compound, space group, functional, result
intermetallic YMg2Ag2Sn2, "R-3m, #166", r2SCAN meta-GGA, main component V_zz of the EFG tensor at Sn 5.02 ×10²¹ V/m²; asymmetry parameter of the electric field gradient at Sn 0.00
magnesium telluride (MgTe), "P4/nmm, #129", r2SCAN+rVV10, main component V_zz of the EFG tensor at Mg 0.79 ×10²¹ V/m²; asymmetry parameter of the electric field gradient at Mg 0.00; Mg quadrupolar coupling magnitude 3.80 MHz; highest Mg NQR frequency 1.14 MHz; main component V_zz of the EFG tensor at Te -4.89 ×10²¹ V/m²; asymmetry parameter of the electric field gradient at Te 0.00
barium indium protactinium chloride BaIn2PaCl8, "Pmmm, #47", r2SCAN+rVV10, main component V_zz of the EFG tensor at Ba 4.82 ×10²¹ V/m²; asymmetry parameter of the electric field gradient at Ba 0.88; Ba quadrupolar coupling magnitude 27.5 MHz; highest Ba NQR frequency 15.4 MHz; main component V_zz of the EFG tensor at In 2.90 ×10²¹ V/m²; asymmetry parameter of the electric field gradient at In 0.25
intermetallic WCo2Ni, "P4/mmm, #123", r2SCAN meta-GGA, main component V_zz of the EFG tensor at W 4.63 ×10²¹ V/m²; asymmetry parameter of the electric field gradient at W 0.00; main component V_zz of the EFG tensor at Co -0.87 ×10²¹ V/m²; asymmetry parameter of the electric field gradient at Co 0.13; Co quadrupolar coupling magnitude 8.80 MHz; highest Co NQR frequency 1.88 MHz
intermetallic Sr4Cu2Al3, "C2/m, #12", r2SCAN meta-GGA, main component V_zz of the EFG tensor at Cu 3.44 ×10²¹ V/m²; asymmetry parameter of the electric field gradient at Cu 0.98; Cu quadrupolar coupling magnitude 18.3 MHz; highest Cu NQR frequency 10.5 MHz
CaZrTeO6, P-31c, r2SCAN meta-GGA, main component V_zz of the EFG tensor at Ca 0.04 ×10²¹ V/m²; asymmetry parameter of the electric field gradient at Ca 0.00; Ca quadrupolar coupling magnitude 0.039 MHz; highest Ca NQR frequency 0.008 MHz; main component V_zz of the EFG tensor at Zr 9.55 ×10²¹ V/m²; asymmetry parameter of the electric field gradient at Zr 0.00
C14H20N2O10, "P-1, #2", r2SCAN+rVV10, main component V_zz of the EFG tensor at N -12.6 ×10²¹ V/m²; asymmetry parameter of the electric field gradient at N 0.05; N quadrupolar coupling magnitude 6.24 MHz; highest N NQR frequency 4.76 MHz
BiOS2Y, "P4/nmm, #129", r2SCAN+rVV10, main component V_zz of the EFG tensor at O 0.66 ×10²¹ V/m²; asymmetry parameter of the electric field gradient at O 0.00; O quadrupolar coupling magnitude 0.408 MHz; highest O NQR frequency 0.122 MHz
barium tungsten oxide BaW6O18, "P6mm, #183", r2SCAN+U, main component V_zz of the EFG tensor at Ba 9.01 ×10²¹ V/m²; asymmetry parameter of the electric field gradient at Ba 0.00; Ba quadrupolar coupling magnitude 51.4 MHz; highest Ba NQR frequency 25.7 MHz
K4PbSi2Se6, C2, r2SCAN+rVV10, main component V_zz of the EFG tensor at Pb -0.85 ×10²¹ V/m²; asymmetry parameter of the electric field gradient at Pb 0.89; main component V_zz of the EFG tensor at Si -3.13 ×10²¹ V/m²; asymmetry parameter of the electric field gradient at Si 0.08
calcium magnesium copper germanide CaMg2Cu2Ge2, "R-3m, #166", r2SCAN meta-GGA, main component V_zz of the EFG tensor at Ca -0.30 ×10²¹ V/m²; asymmetry parameter of the electric field gradient at Ca 0.00; Ca quadrupolar coupling magnitude 0.300 MHz; highest Ca NQR frequency 0.064 MHz; main component V_zz of the EFG tensor at Mg 0.50 ×10²¹ V/m²; asymmetry parameter of the electric field gradient at Mg 0.00
Ni2InAs, Pbcm, r2SCAN meta-GGA, main component V_zz of the EFG tensor at In -8.16 ×10²¹ V/m²; asymmetry parameter of the electric field gradient at In 0.23; In quadrupolar coupling magnitude 152 MHz; highest In NQR frequency 25.3 MHz; main component V_zz of the EFG tensor at As -5.39 ×10²¹ V/m²; asymmetry parameter of the electric field gradient at As 0.44
Ba3AlN3, P21/c, r2SCAN meta-GGA, main component V_zz of the EFG tensor at Al 2.01 ×10²¹ V/m²; asymmetry parameter of the electric field gradient at Al 0.32; Al quadrupolar coupling magnitude 7.13 MHz; highest Al NQR frequency 2.10 MHz
Mg6AgGa, I4/mmm, r2SCAN meta-GGA, main component V_zz of the EFG tensor at Ag 0.73 ×10²¹ V/m²; asymmetry parameter of the electric field gradient at Ag 0.00; main component V_zz of the EFG tensor at Ga -0.66 ×10²¹ V/m²; asymmetry parameter of the electric field gradient at Ga 0.00; Ga quadrupolar coupling magnitude 2.74 MHz; highest Ga NQR frequency 1.37 MHz
Cs2AgCdF6, I4/mmm, r2SCAN meta-GGA, main component V_zz of the EFG tensor at Cs 1.71 ×10²¹ V/m²; asymmetry parameter of the electric field gradient at Cs 0.00; Cs quadrupolar coupling magnitude 0.141 MHz; highest Cs NQR frequency 0.030 MHz; main component V_zz of the EFG tensor at Ag -16.4 ×10²¹ V/m²; asymmetry parameter of the electric field gradient at Ag 0.00
intermetallic Ag4Zn3Al, "P4/mmm, #123", r2SCAN meta-GGA, main component V_zz of the EFG tensor at Al -0.13 ×10²¹ V/m²; asymmetry parameter of the electric field gradient at Al 0.00; Al quadrupolar coupling magnitude 0.472 MHz; highest Al NQR frequency 0.141 MHz
C4NSc8, "R-3m, #166", r2SCAN meta-GGA, main component V_zz of the EFG tensor at N -1.31 ×10²¹ V/m²; asymmetry parameter of the electric field gradient at N 0.00; N quadrupolar coupling magnitude 0.648 MHz; highest N NQR frequency 0.486 MHz
Sc6Bi3Sb2Te, C2/m, r2SCAN+rVV10, main component V_zz of the EFG tensor at Sb -0.45 ×10²¹ V/m²; asymmetry parameter of the electric field gradient at Sb 0.29; Sb quadrupolar coupling magnitude 5.91 MHz; highest Sb NQR frequency 1.74 MHz; main component V_zz of the EFG tensor at Te -1.13 ×10²¹ V/m²; asymmetry parameter of the electric field gradient at Te 0.71
calcium yttrium fluoride CaY2F8, "Cm, #8", r2SCAN meta-GGA, main component V_zz of the EFG tensor at Ca 2.42 ×10²¹ V/m²; asymmetry parameter of the electric field gradient at Ca 0.41; Ca quadrupolar coupling magnitude 2.39 MHz; highest Ca NQR frequency 0.503 MHz; main component V_zz of the EFG tensor at Y 7.25 ×10²¹ V/m²; asymmetry parameter of the electric field gradient at Y 0.17
intermetallic Nb3V2W2, "C2/m, #12", r2SCAN meta-GGA, main component V_zz of the EFG tensor at V 1.34 ×10²¹ V/m²; asymmetry parameter of the electric field gradient at V 0.19; V quadrupolar coupling magnitude 1.69 MHz; highest V NQR frequency 0.360 MHz; main component V_zz of the EFG tensor at W 6.17 ×10²¹ V/m²; asymmetry parameter of the electric field gradient at W 0.12
intermetallic LaY2Bi3, "Immm, #71", r2SCAN+rVV10, main component V_zz of the EFG tensor at La -2.29 ×10²¹ V/m²; asymmetry parameter of the electric field gradient at La 0.25; La quadrupolar coupling magnitude 11.4 MHz; highest La NQR frequency 2.43 MHz; main component V_zz of the EFG tensor at Y 1.12 ×10²¹ V/m²; asymmetry parameter of the electric field gradient at Y 0.07
La2Co4InGe3, P-4m2, r2SCAN meta-GGA, main component V_zz of the EFG tensor at La 4.65 ×10²¹ V/m²; asymmetry parameter of the electric field gradient at La 0.88; La quadrupolar coupling magnitude 23.2 MHz; highest La NQR frequency 4.55 MHz; main component V_zz of the EFG tensor at In -15.5 ×10²¹ V/m²; asymmetry parameter of the electric field gradient at In 0.01
barium neptunium oxide BaNpO3, "Pm-3m, #221", r2SCAN+U, main component V_zz of the EFG tensor at Ba 0.00 ×10²¹ V/m²; main component V_zz of the EFG tensor at Np 0.00 ×10²¹ V/m²; main component V_zz of the EFG tensor at O -1.71 ×10²¹ V/m²; asymmetry parameter of the electric field gradient at O 0.00; O quadrupolar coupling magnitude 1.06 MHz; highest O NQR frequency 0.317 MHz
indium gallium sulfide In5GaS7, "P21/m, #11", r2SCAN meta-GGA, main component V_zz of the EFG tensor at Ga 2.36 ×10²¹ V/m²; asymmetry parameter of the electric field gradient at Ga 0.20; Ga quadrupolar coupling magnitude 9.74 MHz; highest Ga NQR frequency 4.90 MHz
intermetallic GdPdSn, "Pnma, #62", r2SCAN meta-GGA, main component V_zz of the EFG tensor at Gd 2.21 ×10²¹ V/m²; asymmetry parameter of the electric field gradient at Gd 0.82; Gd quadrupolar coupling magnitude 67.9 MHz; highest Gd NQR frequency 37.6 MHz; main component V_zz of the EFG tensor at Pd 4.62 ×10²¹ V/m²; asymmetry parameter of the electric field gradient at Pd 0.39
lithium holmium antimonide Li3HoSb2, "P-3m1, #164", r2SCAN meta-GGA, main component V_zz of the EFG tensor at Sb 0.53 ×10²¹ V/m²; asymmetry parameter of the electric field gradient at Sb 0.00; Sb quadrupolar coupling magnitude 6.98 MHz; highest Sb NQR frequency 2.09 MHz
BaAu2GaAl, I-4m2, r2SCAN meta-GGA, main component V_zz of the EFG tensor at Ba 4.00 ×10²¹ V/m²; asymmetry parameter of the electric field gradient at Ba 0.00; Ba quadrupolar coupling magnitude 22.8 MHz; highest Ba NQR frequency 11.4 MHz; main component V_zz of the EFG tensor at Ga -1.84 ×10²¹ V/m²; asymmetry parameter of the electric field gradient at Ga 0.00
yttrium copper antimonide Y6CuSb2, "P-62m, #189", r2SCAN+rVV10, main component V_zz of the EFG tensor at Cu 3.02 ×10²¹ V/m²; asymmetry parameter of the electric field gradient at Cu 0.00; Cu quadrupolar coupling magnitude 16.1 MHz; highest Cu NQR frequency 8.03 MHz; main component V_zz of the EFG tensor at Sb -2.75 ×10²¹ V/m²; asymmetry parameter of the electric field gradient at Sb 0.00
intermetallic ZrNb3Ru4, "Pmmm, #47", r2SCAN meta-GGA, main component V_zz of the EFG tensor at Zr -1.71 ×10²¹ V/m²; asymmetry parameter of the electric field gradient at Zr 0.78; Zr quadrupolar coupling magnitude 7.27 MHz; highest Zr NQR frequency 1.99 MHz
LiTl2YBr6, P21/c, r2SCAN+rVV10, main component V_zz of the EFG tensor at Y -0.57 ×10²¹ V/m²; asymmetry parameter of the electric field gradient at Y 0.65
sodium indium uranium selenide Na3InU3Se8, "R-3m, #166", r2SCAN+rVV10, main component V_zz of the EFG tensor at Na 0.16 ×10²¹ V/m²; asymmetry parameter of the electric field gradient at Na 0.74; Na quadrupolar coupling magnitude 0.396 MHz; highest Na NQR frequency 0.215 MHz; main component V_zz of the EFG tensor at In -0.90 ×10²¹ V/m²; asymmetry parameter of the electric field gradient at In 0.00
Ba4As2Cl, R-3m, r2SCAN+rVV10, main component V_zz of the EFG tensor at As 2.83 ×10²¹ V/m²; asymmetry parameter of the electric field gradient at As 0.00; As quadrupolar coupling magnitude 21.3 MHz; highest As NQR frequency 10.6 MHz; main component V_zz of the EFG tensor at Cl -1.74 ×10²¹ V/m²; asymmetry parameter of the electric field gradient at Cl 0.00